Computed values

Q: What does r2SCAN meta-GGA give for a Ge_N center (site 2 of 5) in Ga6N5P in P3m1 (1-in-15 replacement)?
A: The lattice constant a is 3.322 Å, the lattice constant c is 16.57 Å, the mean distance from the doped site to its 4 nearest neighbours is 2.274 Å and the change in volume per atom is 4.038 %.

Q: What does r2SCAN meta-GGA give for Li5NCl2 in R-3m?
A: The lattice constant a is 3.623 Å and the lattice constant c is 28.56 Å.

Task: estimate the r2SCAN meta-GGA result for S substituting for N (next to 6 Zr) in Hf2Zr2CN3 in R3m (1 in 12).
Answer: lattice constant a 3.270 Å, lattice constant c 32.26 Å, mean distance from the doped site to its 6 nearest neighbours 2.503 Å and change in volume per atom 3.017 %

Q: What does DFT (PBEsol) give for P substituting for S (site 2 of 4) in Mg6S4SeTe in P3m1 (1 in 16)?
A: The lattice constant a is 4.102 Å, the lattice constant c is 20.41 Å, the mean distance from the doped site to its 4 nearest neighbours is 2.443 Å and the change in volume per atom is 0.301 %.

Q: What does DFT (PBE) give for MgZn2O3 in Cmc21?
A: The lattice constant a is 3.296 Å, the lattice constant b is 17.03 Å, the lattice constant c is 5.250 Å, the density is 4.578 g/cm³, the mean distance to the nearest neighbour is 1.992 Å and the shortest distance between two atoms is 1.981 Å.

Task: estimate the DFT (PBE) result for LiCd in P-6m2.
Answer: lattice constant a 3.110 Å and lattice constant c 4.769 Å

Q: What does DFT (PBEsol) give for W2GeSi3 in Cmmm?
A: The lattice constant a is 6.458 Å, the lattice constant b is 15.81 Å and the lattice constant c is 3.229 Å.

Q: What does r2SCAN meta-GGA give for In7PAs6 in R3?
A: The lattice constant a is 11.37 Å and the lattice constant c is 10.53 Å.